Computed values

B2GP-PLYP-D3(BJ)//ωB97X-D3(BJ) gives the gas-phase ion-pair formation e⁻ + MoO(NH2) → Mo(NH2)⁺ + O⁻ + e⁻ (remark: not checked against measurements) a thermochemical threshold energy at 0 K of 12.11 eV.
ωB97M-V//ωB97X-D3(BJ) gives the gas-phase dissociative ionization e⁻ + TaF4(NHtBu) → TaF3(NHtBu) + F⁺ + 2 e⁻ (remark: not checked against measurements) a thermochemical threshold energy at 0 K of 23.57 eV.
B2GP-PLYP-D3(BJ)//ωB97X-D3(BJ) predicts that the gas-phase dissociative ionization e⁻ + TiCl4(NCMe) → TiCl4 + MeCN⁺ + 2 e⁻ (NCMe: acetonitrile) (remark: not checked against measurements) has a thermochemical threshold energy at 0 K of 12.48 eV.
ωB97M-V//ωB97X-D3(BJ) predicts that loss of neutral CO on electron ionization of gas-phase Pt(CO) to leave Pt⁺ and 2 free electrons (remark: not checked against measurements; unsure, as CCSD(T) disagrees; includes a large, rough spin-orbit shift) has a thermochemical threshold energy at 0 K of 11.19 eV.